Simulation summary

## amorphous InGaZnO4, 13 O atoms (those within 4 Å of the defect) at an O vacancy (charge 0; the missing O was bonded to 1 In, 1 Ga and 2 Zn; nearest metals In at 1.7 Å, Ga at 1.7 Å, Zn at 2.4 Å, Zn at 2.8 Å and In at 3.6 Å)
r²SCAN results
remark: not checked against measurements; a learned potential made the glass
mean initial-state O 1s binding-energy shift (relative to the same atoms without the defect): -0.15 eV